Calculations on the gas-phase formation of SiHCl(CH₃)₂ and CH₄ from SiH(CH₃)₃ and HCl by protonolysis with transition-state theory with Eckart tunneling on r2SCAN-D4//ωB97X-D3(BJ) (remark: the same calculation in ωB97M-V missed its lab check on rates) yield a log10 k at 100 °C (high-pressure limit, k in cm³ molecule⁻¹ s⁻¹) of -31.8, a log10 k at 200 °C (high-pressure limit, k in cm³ molecule⁻¹ s⁻¹) of -27.8, a log10 k at 300 °C (high-pressure limit, k in cm³ molecule⁻¹ s⁻¹) of -25.2 and a log10 k at 400 °C (high-pressure limit, k in cm³ molecule⁻¹ s⁻¹) of -23.4.
With transition-state theory with Eckart tunneling on r2SCAN-D4//ωB97X-D3(BJ), we obtain for the gas-phase protolysis RuCp2 + HCOOH → Ru(HCOO)Cp + CpH (remark: the same calculation in ωB97M-V missed its lab check on rates) a log10 k at 100 °C (high-pressure limit, k in cm³ molecule⁻¹ s⁻¹) of -37.0, a log10 k at 200 °C (high-pressure limit, k in cm³ molecule⁻¹ s⁻¹) of -32.0, a log10 k at 300 °C (high-pressure limit, k in cm³ molecule⁻¹ s⁻¹) of -28.7 and a log10 k at 400 °C (high-pressure limit, k in cm³ molecule⁻¹ s⁻¹) of -26.4.
With transition-state theory with Eckart tunneling on PW6B95-D3(BJ)//ωB97X-D3(BJ), we obtain for the gas-phase formation of HfClF₃ and HF from HfF₄ and HCl by protonolysis (remark: the same calculation in ωB97M-V missed its lab check on rates) a log10 k at 100 °C (high-pressure limit, k in cm³ molecule⁻¹ s⁻¹) of -14.9, a log10 k at 200 °C (high-pressure limit, k in cm³ molecule⁻¹ s⁻¹) of -14.4, a log10 k at 300 °C (high-pressure limit, k in cm³ molecule⁻¹ s⁻¹) of -14.1 and a log10 k at 400 °C (high-pressure limit, k in cm³ molecule⁻¹ s⁻¹) of -13.8.
With transition-state theory with Eckart tunneling on PBE0-D3(BJ)//ωB97X-D3(BJ), we obtain for the gas-phase reaction Al(CH3)3 + Si(NH2)(OSiH3)3 → Al(CH3)2(NH2) + Si(CH3)(OSiH3)3 (second reactant: a molecular model of an amino group on oxide; surface modeled: silicon oxynitride) (remark: not checked against measurements) a log10 k at 100 °C (high-pressure limit, k in cm³ molecule⁻¹ s⁻¹) of -20.6, a log10 k at 200 °C (high-pressure limit, k in cm³ molecule⁻¹ s⁻¹) of -20.0, a log10 k at 300 °C (high-pressure limit, k in cm³ molecule⁻¹ s⁻¹) of -19.5 and a log10 k at 400 °C (high-pressure limit, k in cm³ molecule⁻¹ s⁻¹) of -19.1.
Calculations on the gas-phase reaction HfCl4 + cyclo[NHSiH2NHSiH2] → Hf(NHSiH2NHSiH2Cl)Cl3 (second reactant: a molecular model of a silazane ring of two Si; surface modeled: silicon nitride) with transition-state theory with Eckart tunneling on r2SCAN-D4//ωB97X-D3(BJ) (remark: not checked against measurements; a structure keeps a stray imaginary mode; overstated, as the saddle lies below the reactants) yield a log10 k at 100 °C (high-pressure limit, k in cm³ molecule⁻¹ s⁻¹) of -12.6, a log10 k at 200 °C (high-pressure limit, k in cm³ molecule⁻¹ s⁻¹) of -13.1, a log10 k at 300 °C (high-pressure limit, k in cm³ molecule⁻¹ s⁻¹) of -13.4 and a log10 k at 400 °C (high-pressure limit, k in cm³ molecule⁻¹ s⁻¹) of -13.6.
Calculations on the gas-phase reaction Ti(N(CH3)2)4 + cyclo[CH2SiH2CH2SiH2] → Ti(CH2SiH2CH2SiH2N(CH3)2)(N(CH3)2)3 (second reactant: a molecular model of a carbosilane ring of two Si; surface modeled: a low-k organosilicate) with transition-state theory with Eckart tunneling on ωB97M-V//ωB97X-D3(BJ) (remark: not checked against measurements; another of the model's groups binds in the highest saddle, which may lie too low) yield a log10 k at 100 °C (high-pressure limit, k in cm³ molecule⁻¹ s⁻¹) of -27.2, a log10 k at 200 °C (high-pressure limit, k in cm³ molecule⁻¹ s⁻¹) of -25.0, a log10 k at 300 °C (high-pressure limit, k in cm³ molecule⁻¹ s⁻¹) of -23.6 and a log10 k at 400 °C (high-pressure limit, k in cm³ molecule⁻¹ s⁻¹) of -22.5.
Calculations on the gas-phase reaction Si(CH3)3(N(CH3)2) + SiH3OH → Si(CH3)3(OSiH3) + HN(CH3)2 (second reactant: a molecular model of a lone silanol, in its smallest model; surface modeled: silica) with transition-state theory with Eckart tunneling on r2SCAN-D4//ωB97X-D3(BJ) (remark: not checked against measurements) yield a log10 k at 100 °C (high-pressure limit, k in cm³ molecule⁻¹ s⁻¹) of -21.2, a log10 k at 200 °C (high-pressure limit, k in cm³ molecule⁻¹ s⁻¹) of -20.1, a log10 k at 300 °C (high-pressure limit, k in cm³ molecule⁻¹ s⁻¹) of -19.3 and a log10 k at 400 °C (high-pressure limit, k in cm³ molecule⁻¹ s⁻¹) of -18.8.
Calculations on the reaction TiI₄(g) + Si₂H₆(g) → Ti(SiH₃)I₃(g) + SiH₃I(g) with transition-state theory with Eckart tunneling on ωB97M-V//ωB97X-D3(BJ) (remark: not checked against measurements) yield a log10 k at 100 °C (high-pressure limit, k in cm³ molecule⁻¹ s⁻¹) of -36.0, a log10 k at 200 °C (high-pressure limit, k in cm³ molecule⁻¹ s⁻¹) of -31.4, a log10 k at 300 °C (high-pressure limit, k in cm³ molecule⁻¹ s⁻¹) of -28.4 and a log10 k at 400 °C (high-pressure limit, k in cm³ molecule⁻¹ s⁻¹) of -26.2.
Calculations on the gas-phase reaction Al(CH3CH(CH3)O)(CH3)2 + Si(NH2)4 → Al(CH3CH(CH3)O)(CH3)(NH2) + Si(CH3)(NH2)3 (second reactant: a molecular model of an amino group; surface modeled: silicon nitride) with transition-state theory with Eckart tunneling on PBE0-D3(BJ)//ωB97X-D3(BJ) (remark: not checked against measurements; the pair has a much lower bound form, so the molecule may stay on the site instead; another of the model's groups binds in the highest saddle, which may lie too low) yield a log10 k at 100 °C (high-pressure limit, k in cm³ molecule⁻¹ s⁻¹) of -21.6, a log10 k at 200 °C (high-pressure limit, k in cm³ molecule⁻¹ s⁻¹) of -20.8, a log10 k at 300 °C (high-pressure limit, k in cm³ molecule⁻¹ s⁻¹) of -20.2 and a log10 k at 400 °C (high-pressure limit, k in cm³ molecule⁻¹ s⁻¹) of -19.8.
Calculations on the gas-phase reaction HfCpCl3 + cyclo[OSiH2OSiH2] → Hf(OSiH2OSiH2Cl)CpCl2 (second reactant: a molecular model of a siloxane ring of two Si; surface modeled: silica) with transition-state theory with Eckart tunneling on PBE0-D3(BJ)//ωB97X-D3(BJ) (remark: not checked against measurements; overstated, as the saddle lies below the reactants) yield a log10 k at 100 °C (high-pressure limit, k in cm³ molecule⁻¹ s⁻¹) of -10.8, a log10 k at 200 °C (high-pressure limit, k in cm³ molecule⁻¹ s⁻¹) of -11.8, a log10 k at 300 °C (high-pressure limit, k in cm³ molecule⁻¹ s⁻¹) of -12.4 and a log10 k at 400 °C (high-pressure limit, k in cm³ molecule⁻¹ s⁻¹) of -12.9.
Calculations on the gas-phase ligand exchange Si(CH3)4 + AlH3 → SiH(CH3)3 + AlH2(CH3) with transition-state theory with Eckart tunneling on PBE0-D3(BJ)//ωB97X-D3(BJ) (remark: not checked against measurements) yield a log10 k at 100 °C (high-pressure limit, k in cm³ molecule⁻¹ s⁻¹) of -24.7, a log10 k at 200 °C (high-pressure limit, k in cm³ molecule⁻¹ s⁻¹) of -22.4, a log10 k at 300 °C (high-pressure limit, k in cm³ molecule⁻¹ s⁻¹) of -20.8 and a log10 k at 400 °C (high-pressure limit, k in cm³ molecule⁻¹ s⁻¹) of -19.7.
Calculations on the reaction ZnCl₂(g) + SiH₄(g) → Zn(SiH₃)Cl(g) + HCl(g) with transition-state theory with Eckart tunneling on ωB97M-V//ωB97X-D3(BJ) (remark: not checked against measurements) yield a log10 k at 100 °C (high-pressure limit, k in cm³ molecule⁻¹ s⁻¹) of -34.0, a log10 k at 200 °C (high-pressure limit, k in cm³ molecule⁻¹ s⁻¹) of -29.3, a log10 k at 300 °C (high-pressure limit, k in cm³ molecule⁻¹ s⁻¹) of -26.1 and a log10 k at 400 °C (high-pressure limit, k in cm³ molecule⁻¹ s⁻¹) of -23.9.
Calculations on the gas-phase oxidative addition Ir(hfac)(CO)2 + H2 → IrH2(hfac)(CO)2 (hfac: hexafluoroacetylacetonate) with transition-state theory with Eckart tunneling on r2SCAN-D4//ωB97X-D3(BJ) (remark: the same calculation in ωB97M-V missed its lab check on rates; may be far slower at low pressure) yield a log10 k at 100 °C (high-pressure limit, k in cm³ molecule⁻¹ s⁻¹) of -24.5, a log10 k at 200 °C (high-pressure limit, k in cm³ molecule⁻¹ s⁻¹) of -21.8, a log10 k at 300 °C (high-pressure limit, k in cm³ molecule⁻¹ s⁻¹) of -20.0 and a log10 k at 400 °C (high-pressure limit, k in cm³ molecule⁻¹ s⁻¹) of -18.7.
Calculations on the gas-phase reaction Si(CH3)3(NHSi(CH3)3) + Si(OH)3(Si(OH)3) → Si(CH3)3(Si(OH)3) + Si(CH3)3(NHSi(OH)3) (second reactant: a molecular model of an oxygen vacancy, which is an Si-Si bond; surface modeled: silica) with transition-state theory with Eckart tunneling on PW6B95-D3(BJ)//ωB97X-D3(BJ) (remark: not checked against measurements) yield a log10 k at 100 °C (high-pressure limit, k in cm³ molecule⁻¹ s⁻¹) of -33.8, a log10 k at 200 °C (high-pressure limit, k in cm³ molecule⁻¹ s⁻¹) of -30.6, a log10 k at 300 °C (high-pressure limit, k in cm³ molecule⁻¹ s⁻¹) of -28.6 and a log10 k at 400 °C (high-pressure limit, k in cm³ molecule⁻¹ s⁻¹) of -27.1.
With transition-state theory with Eckart tunneling on PBE0-D3(BJ)//ωB97X-D3(BJ), we obtain for the gas-phase reaction HfCpCl3 + SiH3OSiOSiH3 → Hf(SiCl(OSiH3)2)CpCl2 (second reactant: a molecular model of a twofold Si, which is a silylene; surface modeled: silica) (remark: not checked against measurements; another of the model's groups binds in the highest saddle, which may lie too low; overstated, as the saddle lies below the reactants) a log10 k at 100 °C (high-pressure limit, k in cm³ molecule⁻¹ s⁻¹) of -13.4, a log10 k at 200 °C (high-pressure limit, k in cm³ molecule⁻¹ s⁻¹) of -14.2, a log10 k at 300 °C (high-pressure limit, k in cm³ molecule⁻¹ s⁻¹) of -14.8 and a log10 k at 400 °C (high-pressure limit, k in cm³ molecule⁻¹ s⁻¹) of -15.1.
Calculations on the gas-phase abstraction Ir(MeCp)(chd) + OH → Ir(cyclo[C(CH2)CHCHCHCH])(chd) + H2O (chd: 1,3-cyclohexadiene) with transition-state theory with Eckart tunneling on PW6B95-D3(BJ)//ωB97X-D3(BJ) (remark: not checked against measurements) yield a log10 k at 100 °C (high-pressure limit, k in cm³ molecule⁻¹ s⁻¹) of -10.9, a log10 k at 200 °C (high-pressure limit, k in cm³ molecule⁻¹ s⁻¹) of -11.3, a log10 k at 300 °C (high-pressure limit, k in cm³ molecule⁻¹ s⁻¹) of -11.6 and a log10 k at 400 °C (high-pressure limit, k in cm³ molecule⁻¹ s⁻¹) of -11.8.